{"formula": "Lu2AsBi", "sg": "R-3m", "case": "on the lattice of La2AsBi", "xc": "PBEsol", "lowest zone-center optical phonon frequency (negative if imaginary) [cm⁻¹]": 43.86}
{"formula": "RuZn2Ge", "sg": "P63/mmc", "xc": "HSE06", "lowest zone-center optical phonon frequency (negative if imaginary) [cm⁻¹]": 82.70}